Calculated properties

DFT (LDA) gives CoNiSi (F-43m) a volume per atom of 12.0 Å3/atom. GFN1-xTB (tight binding) gives monoclinic ordered Zr0.25Ti0.75O2 (P2/m, monoclinic) (biaxially strained by -2% in the (010) plane) a volume per atom of 9.6 Å3/atom. DFT-PBE predicts that monoclinic GeSiCSn (Cm, monoclinic) (uniaxially strained by +0.5% along [001]) has a volume per atom of 18.9 Å3/atom. DFT-PBE predicts that orthorhombic ZrTi2VSi4 (Pmm2, orthorhombic) (at 4 gigapascals) has a volume per atom of 15.0 Å3/atom.